Computed values

[r2SCAN meta-GGA] Nb5In3 [Cmmm]: mean density of states in a window of roughly ±0.2 eV centred on E_F = 0.580 states/eV per atom
[PBEsol+DMFT] MoSi2C3 [I-4m2, #119]: largest lasting magnetic moment of any d shell in the paramagnetic regime = 0.398 μB, max. d-shell μ_inst = 1.804 μB, mass enhancement factor = 1.298
[DFT (PBEsol)] Ta4Pd [I4/mmm, #139]: C33 = 275.3 GPa, C44 = 68.98 GPa, VRH Poisson's ratio = 0.386, longitudinal wave velocity of the polycrystalline aggregate = 4.207 km/s, polycrystalline shear wave velocity = 1.812 km/s, Debye temperature Θ_D from the average sound velocity = 236.8 K
[TASK] MnVCo6Al4 [I4/mmm, #139] (remark: doubtful): mean density of states in a window of roughly ±0.4 eV centred on E_F = 0.397 states/eV per atom, spin polarisation near the Fermi level = 38.39 %, maximum local spin moment = 3.579 μB